DFT results

optB88-vdW//rev-vdW-DF2 gives Co(cyclo[C(CHCH₃)CHCHCHCH])* dissociation on Si-terminated CoSi₂(111) (forming Co* + cyclo[C(CHCH₃)CHCHCHCH]*) (remark: this method puts whole depositions too far uphill) a ΔE_r (each adsorbed species calculated separately) of 0.84 eV.
r2SCAN+rVV10 predicts that the reaction aniline → NHPh* + H* (by N-H scission) on bare RuO₂(110) slab (surface cell area 1.18 nm²) (remark: not checked against measurements; r2SCAN+rVV10's magnetism here may be an artefact) has an energy of the adsorbed products relative to the separated reactants of -2.41 eV.
rev-vdW-DF2 gives the reaction RuF2* → RuF* + F* on Al-terminated RuAl(100) (remark: this method puts whole depositions too far uphill) a ΔE_r (each adsorbed species calculated separately) of -0.41 eV.
HSE06-D3(BJ)//r2SCAN+rVV10 with a ωB97M-V cluster correction predicts that the reaction GeH3C4H9(g) → GeH2C4H9* + H* (dissociative adsorption) at two bonded surface atoms (bare Si and bare Si) on otherwise hydrogen-terminated Si(110) surface (1.25 nm² supercell) (remark: not checked against measurements; other bonds change too; the product isn't quite the equation's) has a reaction energy from separated reactants to product of -1.30 eV.
rev-vdW-DF2//r2SCAN+rVV10 predicts that the reaction N-H* + HfCl4 → N-HfCl3* + HCl on β-Si₃N₄(0001) (surface groups per nm²: 6.0 Si-H, 6.0 NH) (surface cell area 1.50 nm²) (remark: not checked against measurements) has a reaction energy between isolated reactants and isolated products of 0.33 eV.
r2SCAN+rVV10 gives the reaction [C4H11O3P]* + Ru(tmm)(CO)3 → [C4H11O3P]Ru(tmm)(CO)2* + CO (Ru(tmm)(CO)3 = tricarbonyl(trimethylenemethane)ruthenium) at a full inhibitor layer of butylphosphonic acid (bound by BuPO3H2 + OH* → PC4H10O3* + H2O; 3.4 per nm²) on a-TiO₂ slab with 4.1 surface OH per nm² (surface cell area 1.46 nm²) (remark: not checked against measurements; one patch of a glass that a learned potential made) an energy of the adsorbed products relative to the separated reactants of 0.70 eV.
optB88-vdW//rev-vdW-DF2 predicts that the elementary step AlH₂(N(CH₃)₃)* → AlH(N(CH₃)₃)* + H* over the Co(0001) slab (remark: this method puts whole depositions too far uphill) has a ΔE_r (each adsorbed species calculated separately) of -0.09 eV.
r2SCAN+rVV10 gives the reaction [C2H5O]* + MoO2Cl2 → Cl* + [C2H5O]MoO2Cl at a full inhibitor layer of ethanol (bound by EtOH + OH* → C2H5O* + H2O; 4.5 per nm²), less one molecule per cell, on m-ZrO₂(1̄11) hydroxylated with 4.5 bridging OH nm⁻² (surface cell area 1.33 nm²) (remark: not checked against measurements) a reaction energy between isolated reactants and isolated products of -0.29 eV.
optB88-vdW//rev-vdW-DF2 gives CH₂OH* → HCHO* + H* on Co/Si-terminated CoSi(100) (remark: not checked against measurements) a ΔE_r (each adsorbed species calculated separately) of -0.28 eV.
r2SCAN+rVV10//rev-vdW-DF2 predicts that surface decomposition of CH₃NH* to CH₂NH* + H* on the Si termination of TiSi₂(111) in the C54 phase (remark: not checked against measurements) has a ΔE_r (each adsorbed species calculated separately) of 0.29 eV.
rev-vdW-DF2 gives the reaction MoCl* → Mo* + Cl* on Mo(110) (remark: this method puts whole depositions too far uphill) a ΔE_r (each adsorbed species calculated separately) of -0.30 eV.
ωB97M-V//r2SCAN+rVV10 gives the reaction [C2H3O2]* + Ru(EtCp)2 → EtCp* + [C2H3O2]Ru(EtCp) (Ru(EtCp)2 = bis(ethylcyclopentadienyl)ruthenium) at a full inhibitor layer of acetic acid (bound by AcOH + OH* → C2H3O2* + H2O; 3.4 per nm²), less one molecule per cell, on a-SiO₂ slab with 4.1 surface OH per nm² (surface cell area 1.45 nm²) (remark: not checked against measurements; one patch of a glass that a learned potential made; the slab has a lower form) an energy of the adsorbed products relative to the separated reactants of 1.62 eV and a reaction energy between isolated reactants and isolated products of 2.90 eV.